Calculated properties

r²SCAN with HSE06 band edges run on BaZn2As2O8 [P2_1/c], V_O center, Wyckoff site 4e at 0.44, 0.64, 0.62, growth conditions giving the lowest defect formation energy (remark: further charges may be stable) finished: formation energy in the +2 charge state with the Fermi level at the valence band maximum = -2.92 eV, formation energy in the +1 charge state with the Fermi level at the valence band maximum = -0.85 eV, formation energy in the 0 charge state with the Fermi level at the valence band maximum = 1.08 eV
r²SCAN with HSE06 band edges run on rhombohedral yttrium oxyfluoride, H_i center finished: (-/+) level relative to the valence band maximum = 3.88 eV, (-/+) level's depth below the conduction band minimum = 2.76 eV
r²SCAN with HSE06 band edges run on Sc2ZnS4 [Fd-3m], V_Zn center finished: (2-/2+) level relative to the valence band maximum = 0.40 eV, (2-/2+) level's depth below the conduction band minimum = 1.17 eV
HSE06 run on θ-alumina [C2/m], Mg_Al–V_Al pair (remark: Mg_Al–v_Al(-3) may not be converged; Mg_Al–v_Al can rearrange into a lower defect) finished: net spin moment at charge -3 = 1 μB
r2SCAN run on SnCo4Sb12(100) surface [Im-3], top layer SnSb4, then 2 Sb finished: WF = 4.57 eV
r2SCAN run on Cu2FeSnSe4 (CFTSe) [I-42m], (101) surface, top layer half a plane of Sn, then Se finished: out-of-plane displacement of outer tin atoms (positive away from the slab centre) = -0.82 angstrom
r²SCAN with HSE06 band edges run on antipolar orthorhombic zirconia, Cr_Zr center finished: (+/2+) level relative to the valence band maximum = 0.97 eV, (+/2+) level's depth below the conduction band minimum = 4.41 eV, (0/+) level relative to the valence band maximum = 1.35 eV, (0/+) level's depth below the conduction band minimum = 4.03 eV, (-/0) level relative to the valence band maximum = 2.14 eV, (-/0) level's depth below the conduction band minimum = 3.24 eV
r2SCAN run on monoclinic bismuth titanate, neutral V_O center, under O-rich growth conditions, 2a site at x = 0.08, y = 0.01, z = 0.32 finished: unrelaxed formation energy E_f = 4.28 eV, change in net magnetisation = 0.0 μB